Simulation summary

Calculations on the orthorhombic As4GaIn4Sb (010) surface (Imm2) (8.6 Å film) with HSE06 hybrid DFT yield an ionization potential of 5.00 eV. Calculations on a neutral native In interstitial in monoclinic As4Ga3In (Pm) (32-atom cell) with r2SCAN meta-GGA (remark: doubtful: a label or description may not fit the structure that was computed) yield a calculated width of the largest electronic gap close to EF of 0.541 eV and a calculated HOMO-LUMO energy gap ΔEHL of 0.000 eV. Experiment gives In0.25Ga0.75As (alloy, F-43m) a band gap of 1.18 eV (film, strained on GaAs, optical measurement). Calculations on RuRh2Pt6 (C2/m) with DFT (PBEsol) yield a cell volume per atom of 14.5 A^3/atom. Calculations on YbHg3 (P63/mmc) with DFT (PBEsol) yield a cell volume per atom of 22.7 A^3/atom. With r2SCAN+rVV10, we obtain for a substitutional Se impurity at the Ge site in thortveitite-type Ge2In2O7 (1 in 8) a calculated width of the largest electronic gap close to EF of 1.690 eV and a calculated HOMO-LUMO energy gap ΔEHL of 1.690 eV. Experiment gives undoped Ge2In2O7 (C2/m) a band gap of 4.43 eV. Calculations on hexagonal La3PtRh2Sn3 (P-62m) with SevenNet-0 (machine-learned potential) yield an elastic constant C44 of 26.88 GPa, an isotropic Poisson ratio (VRH) of 0.402, a polycrystalline longitudinal sound velocity of 3.632 km/s, an isotropic aggregate VS of 1.470 km/s and an elastic-constant Debye temperature TD of 172.7 K. With rSCAN, we obtain for a substitutional P impurity at the N site (site 4 of 4) in rhombohedral GaIn5N6 (R3) (1 in 12) a calculated HOMO-LUMO energy gap ΔEHL of 0.000 eV. With rev-vdW-DF2, we obtain for monoclinic AsBiSSe2 (C2/m) an a-axis lattice constant of 6.812 angstrom, a b-axis lattice constant of 3.932 angstrom, a length of lattice vector c of 18.76 angstrom, a ρ of 6.309 g/cm3, an average nearest-neighbour interatomic distance of 2.755 angstrom and an average distance from S to its 6 nearest neighbors of 2.863 angstrom. Calculations on TiV27Co4 (I4/mmm) with TM yield a density of electronic states g(E) within roughly 0.4 eV on either side of the Fermi level of 1.351 states/eV per atom. Calculations on the neutral Ca vacancy in cubic AgAuCaY (F-43m) (32-atom cell, from the pure elements) with SCAN+rVV10 (remark: doubtful: it includes the strain energy of another functional's geometry) yield a formation energy E_f of 2.53 eV. Calculations on the cubic BCo6Hf2 (111) surface (Fm-3m) (12.9 Å film) with r2SCAN meta-GGA yield an E_surf of 2.58 J m-2. With DFT (PBEsol), we obtain for BaSrPt2Te2 (Imm2) an enthalpy of formation of -1.10 eV per atom.